Q: What does MACE-MPA-0 (machine-learned potential) give for Ca2BiNbO6 (space group P4/mmm)?
A: The minimum optical phonon frequency ω_min at the Γ point (imaginary modes negative) is -232.1 1/cm.

Q: What does r2SCAN+rVV10 give for ordered In0.5Ga0.5Se0.5Te0.5 (space group P-6m2) (ε_biax = +1% in the (0001) plane)?
A: The minimum optical phonon frequency ω_min at the Γ point (imaginary modes negative) is 18.81 1/cm.

Task: estimate the MACE-MPA-0 (machine-learned potential) result for MgCdZn4O6 (space group Cm).
Answer: minimum optical phonon frequency ω_min at the Γ point (imaginary modes negative) 58.53 1/cm

Task: estimate the PET-OMat-S (machine-learned potential) result for Na2MgSn (space group P6_3/mmc) (ε_biax = +1.5% in the (0001) plane).
Answer: minimum optical phonon frequency ω_min at the Γ point (imaginary modes negative) 46.23 1/cm

Task: estimate the rev-vdW-DF2 result for CdSnO2 (space group P4mm) (pressurized to 1 GPa).
Answer: minimum optical phonon frequency ω_min at the Γ point (imaginary modes negative) 112.2 1/cm

Q: What does CHGNet 0.3.0+D3(BJ) (machine-learned potential) give for rhombohedral BaTiO3?
A: The minimum optical phonon frequency ω_min at the Γ point (imaginary modes negative) is 137.6 1/cm.

Q: What does PET-OMat-S (machine-learned potential) give for Fe2Ru2Ni (space group I4mm)?
A: The minimum optical phonon frequency ω_min at the Γ point (imaginary modes negative) is 104.2 1/cm.

Q: What does PET-OMat-S (machine-learned potential) give for Hf2WNbO8 (space group Cmmm)?
A: The minimum optical phonon frequency ω_min at the Γ point (imaginary modes negative) is 81.88 1/cm.

Q: What does DFT-PBEsol give for Si3C (space group P-4m2) (ε_biax = +3.6% in the (001) plane)?
A: The minimum optical phonon frequency ω_min at the Γ point (imaginary modes negative) is 182.0 1/cm.

Q: What does DFT-PBE give for Si2N2O (space group Cmc2_1) (under uniaxial strain of -2% in the [100] direction)?
A: The minimum optical phonon frequency ω_min at the Γ point (imaginary modes negative) is 169.8 1/cm.

Q: What does DFT-PBE give for B1 CsBr (under biaxial strain of -4.5% in the (001) plane, other dimensions fixed)?
A: The minimum optical phonon frequency ω_min at the Γ point (imaginary modes negative) is 58.48 1/cm.

Q: What does PET-OMAD-S (machine-learned potential) give for orthorhombic tridymite (SiO2) (space group C222_1) (under biaxial strain of +2% in the (001) plane, other dimensions fixed)?
A: The minimum optical phonon frequency ω_min at the Γ point (imaginary modes negative) is 40.27 1/cm.